First-principles data

| Compound | Symmetry | Case | Method | Remark | Result |
|---|---|---|---|---|---|
| V2N | No. 162 | Ru atom occupying a vanadium lattice site | r2SCAN | - | QTAIM atomic charge q(Ru) -0.26 e; magnetic moment on the Ru atom 0.0 μB; defect relaxation volume 1.7 Å3; minimum Ru-N distance 2.00 Å |
| clean (110)-oriented RuAl surface | - | surface Ru atom (bonded to 6 Al and 4 Ru, and to Cl of the adsorbate; 0.2 Å above the adsorbate-free surface's top heavy atom; one of 3 alike) beside intact adsorbed SnCl4, coverage 1.00 per nm² | r2SCAN on r2SCAN+rVV10 geometries | partly dissociated, with a bond stretched by over 18%; at best metastable, as a reacted form is lower | Bader effective charge of ruthenium in the ground state -1.41 e; Bader charge of Ru with the core hole (hole charge included) -1.30 e; spread of initial-state Ru 3d5/2 binding-energy shifts over like sites (maximum minus minimum) 0.05 eV |
| pristine Ru(0001) | - | surface Ru atom (bonded to H and 9 Ru; level with the adsorbate-free surface's top heavy atom) beside intact adsorbed SiH3(NiPr2), coverage 0.99 per nm² | r2SCAN on r2SCAN+rVV10 geometries | at best metastable, as a reacted form is lower | Bader effective charge of ruthenium in the ground state -0.03 e; Bader charge of Ru with the core hole (hole charge included) -0.30 e |
| an extra Ru atom in amorphous TiO2 | - | charge +3, mean over cells' lowest sites | r2SCAN | a learned potential made the glass | electrons lost by Ru according to Bader charge analysis 1.60 e; M_tot 1 μB |
| Ta2C | No. 164 | migration of the Ru interstitial | r2SCAN | - | QTAIM charge of Ru in the ground-state configuration -1.82 e; magnetic moment of Ru in the lowest-energy state 0.0 μB; relaxation volume in the lowest-energy state 21.2 Å3; shortest Ru-Ta distance in the lowest-energy state 2.40 Å; shortest Ru-C distance in the lowest-energy state 2.50 Å |
| Cu | No. 225 | vacancy-mediated migration of Ru, on Cu's site, paired with a vacancy of Cu | r2SCAN | - | QTAIM charge of Ru in the ground-state configuration -0.25 e; magnetic moment of Ru in the lowest-energy state 0.0 μB; relaxation volume in the lowest-energy state -0.5 Å3; shortest Ru-Cu distance in the lowest-energy state 2.55 Å |
| Mo2C | No. 60 | Ru atom occupying a Mo lattice site | r2SCAN | - | QTAIM atomic charge q(Ru) 0.05 e; magnetic moment on the Ru atom 0.0 μB; defect relaxation volume -1.5 Å3; minimum Ru-C distance 2.07 Å |
| added ruthenium atom in amorphous silicon oxycarbide with 9% C and no H | - | charge -1, mean over cells' lowest sites | r2SCAN | the glass is a bond-switching model | electrons lost by Ru according to Bader charge analysis -0.62 e; M_tot 1 μB |
| interstitial Ru atom in porous organosilicate glass (SiCOH) with two methyls per three Si atoms | - | charge +2, mean over cells' lowest sites | r2SCAN | the glass is a bond-switching model | electrons lost by Ru according to Bader charge analysis 1.22 e; M_tot 2 μB |
| TiN | No. 225 | vacancy-mediated migration of Ru, on Ti's site, paired with a vacancy of Ti | r2SCAN | - | net Bader charge of the Ru atom in the transition state 0.90 e; magnetic moment of Ru at the transition state 0.0 μB; transition-state relaxation volume 4.1 Å3; minimum Ru-N distance at the transition state 2.08 Å; minimum Ru-Ti distance at the transition state 2.41 Å |
| amorphous HfO2 film between (0001)-oriented ruthenium electrodes | - | Ru atom (bonded to 9 Ru at 2.54 to 2.75 Å and 1 Hf at 2.69 Å; in the electrode's outer plane) in a stack | r2SCAN | one small model of the interface; the stack has a lower, rebuilt form | Bader atomic charge QB(Ru) in the electronic ground state -0.37 e |
| interstitially incorporated Ru in amorphous Al2SiO5 | - | charge +1, mean over cells | r2SCAN | a learned potential made the glass | Bader charge of ruthenium (Ru) at the beginning of the diffusion hop 0.73 e; M_tot at the migration IS 3 μB; first-neighbor distance of Ru at the starting point of the migration path 2.19 Å; strain energy of the amorphous host at the initial state of the hop 0.64 eV |
| interstitially incorporated Ru in amorphous ZrO2 | - | charge +1, mean over cells' lowest sites | r2SCAN | a learned potential made the glass | electrons lost by Ru according to Bader charge analysis 0.72 e; M_tot 1 μB |
| NiSi | No. 62 | migration of the Ru interstitial, axes b < a < c | r2SCAN | - | net Bader charge of the Ru atom in the transition state -1.62 e; magnetic moment of Ru at the transition state 0.0 μB; transition-state relaxation volume 23.9 Å3; minimum Ru-Si distance at the transition state 2.21 Å; minimum Ru-Ni distance at the transition state 2.46 Å |
| interstitially incorporated Ru in amorphous GeSe2 | - | charge +2, mean over cells' lowest sites | r2SCAN | a learned potential made the glass; the guest binds to a flaw of the glass in some cells | electrons lost by Ru according to Bader charge analysis 0.38 e; M_tot 0 μB |
| Al3Sc | No. 221 | Ru atom occupying an Al lattice site | r2SCAN | - | QTAIM atomic charge q(Ru) -2.51 e; magnetic moment on the Ru atom 0.0 μB; defect relaxation volume -2.6 Å3; minimum Ru-Al distance 2.75 Å; minimum Ru-Sc distance 2.94 Å |
| interstitially incorporated Ru in amorphous Y2Si2O7 | - | charge +3, mean over cells' lowest sites | r2SCAN | a learned potential made the glass | electrons lost by Ru according to Bader charge analysis 1.52 e; M_tot 2 μB |